Computed values

r²SCAN gives YZrAs2 (space group P6_3/mmc, no. 194) a bulk modulus B of 99 GPa.
GGA-PBEsol predicts that RhBi2 (space group P31m) has a bulk modulus B of 56 GPa.
r²SCAN gives TiNiRh2 (space group Cmcm, no. 63) a bulk modulus B of 225 GPa.
r2SCAN+rVV10 gives LiScU2O4Cl8 (space group P-1, no. 2) a bulk modulus B of 26 GPa.
r2SCAN+rVV10 predicts that CsSc12Si2Te12 (space group P2/m) has a bulk modulus B of 43 GPa.
r2SCAN+rVV10 predicts that KTi2VSb5 (space group Cmmm, no. 65) has a bulk modulus B of 36 GPa.
r²SCAN predicts that ThCo (space group Pm-3m, no. 221) has a bulk modulus B of 85 GPa.
GGA-PBEsol gives Ir2TlAs2 (space group I4/mmm, no. 139) a bulk modulus B of 72 GPa.
r²SCAN gives Ga3Al5O12 (space group R3c, no. 161) a bulk modulus B of 248 GPa.
r2SCAN+rVV10 predicts that LiBi4S7 (space group P-3m1, no. 164) has a bulk modulus B of 36 GPa.
r²SCAN gives CaY4N4 (space group I4/m, no. 87) a bulk modulus B of 121 GPa.
r²SCAN predicts that Ce3BiGe4O16 (space group C222) has a bulk modulus B of 152 GPa.
GGA-PBEsol predicts that Zr3Fe (space group Pnma, no. 62) has a bulk modulus B of 112 GPa.
r²SCAN predicts that MoSi63 (space group P-43m) has a bulk modulus B of 96 GPa.
r²SCAN gives NiP4 (space group P2_1/c, no. 14) a bulk modulus B of 99 GPa.
r²SCAN predicts that Hf3N4H2 (space group R-3m) has a bulk modulus B of 91 GPa.